First-principles data

The etch step (*O)3Hf(OH) + HF(g) + H2O(g) → (*O)3HfF + H2O(g) + H2O(g) (HF replacing OH, with H2O as the proton's relay; Hf in place of the reacting Si atom) on α-cristobalite SiO2(101) with 4.9 single silanols per nm² (1.63 nm² cell) was studied in rev-vdW-DF2//r2SCAN+rVV10 (remark: not checked against measurements; a lower adsorbed state, with the proton already passed, may exist), where its E_coads (both molecules before reaction, negative when bound) equals -1.57 eV.
The etch step (*Si)2(*SiH)Si(OH) + H2O(g) + H2O(g) → (*Si)2Si(OH)2 + *SiH2 + H2O(g) (H2O breaking the Si-Si dimer bond, with a second H2O as the proton's relay) on H-terminated Si(100)-(2×1), one H per dimer atom (surface unit cell of 1.18 nm²) was studied in ωB97M-V//r2SCAN+rVV10 with a CCSD(T) cluster correction (remark: not checked against measurements), where its E_coads of both molecules before reaction (negative if bound) equals -0.80 eV, its energy change of reaction, separated reactants to products after desorption equals -1.09 eV, its reaction energy from the separated reactants to the adsorbed products, before desorption equals -1.34 eV and its energy to desorb the gaseous product equals 0.25 eV.
The etch step *Hf + *OH + HF(g) + H2O(g) → *Hf-F + H2O(g) + H2O(g) (HF turning OH into H2O, with H2O as the proton's relay) on surface-hydroxylated m-HfO2(-111), θ(terminal OH) = 2.3 nm⁻², θ(bridging OH) = 2.3 nm⁻² (surface unit cell of 1.31 nm²) was studied in RPBE//r2SCAN+rVV10 (remark: not checked against measurements), where its E_coads of both molecules before reaction (negative if bound) equals -1.18 eV, its energy change of reaction, separated reactants to products after desorption equals -0.42 eV, its reaction energy ΔE = E(separated products) − E(separated reactants), best site found equals -0.71 eV and its reaction energy from the separated reactants to the adsorbed products, before desorption equals -1.50 eV.
Within ωB97M-V//r2SCAN+rVV10, the etch step (*Si)2(*SiH)GeF + HF(g) + H2O(g) → (*Si)(*SiH)GeF2 + *SiH + H2O(g) (HF breaking the Ge-Si back bond, with H2O as the proton's relay) on Si0.5Ge0.5(100)-(2×1) with its dimer atoms each bearing one H (Ge site, starting bonds (Å): F 1.76, Si 2.40, Si 2.41, Si 2.45, cell 1.22 nm²) (remark: not checked against measurements; one random arrangement of the alloy) is found to have an E_coads of both molecules before reaction (negative if bound) of -1.00 eV.
Within HSE06-D3(BJ)//r2SCAN+rVV10, the etch step (*N)3Si(NH2) + HF(g) + H2O(g) → (*N)2SiF(NH2) + *NH + H2O(g) (HF breaking the Si-N back bond, with H2O as the proton's relay) on amorphous Si3N4 with 4.3 NH2 and 4.3 NH per nm² (at the Si that starts bonded to N at 1.73, N at 1.73, N at 1.79 and N at 1.79 Å, whose 1.79 Å bond breaks, 1.16 nm² cell) (remark: not checked against measurements; one patch of a glass that a learned potential made; one site of one small amorphous model; the surface is metastable, as it has a lower form) is found to have an E_coads (both molecules before reaction, negative when bound) of -1.69 eV and a reaction energy E_rxn (separated reactants to separated products, best of the sites sampled) of -1.98 eV.
The etch step (*Ge)2(*GeH)GeH + HF(g) + NH3(g) → (*Ge)2(*GeH)GeF + H2(g) + NH3(g) (HF replacing H, with NH3 as the proton's relay) on Ge(100)-(2×1):H with one H per dimer atom (1.28 nm² supercell) was studied in HSE06-D3(BJ)//r2SCAN+rVV10 with a CCSD(T) cluster correction (remark: not checked against measurements), where its E_coads (both molecules before reaction, negative when bound) equals -0.79 eV, its ΣE(isolated products) − ΣE(isolated reactants) equals -0.22 eV, its reaction energy from separated reactants to adsorbed products equals -0.68 eV and its total desorption energy of the two gaseous products equals 0.47 eV.